Simulation summary

r2SCAN+U run on Co₅MgSr₁₂Si₁₂O₄₂ (space group P1) finished: average volume per atom = 13.9 Å3/atom
r²SCAN run on YLaO₂ (space group R3̄m) finished: average volume per atom = 20.9 Å3/atom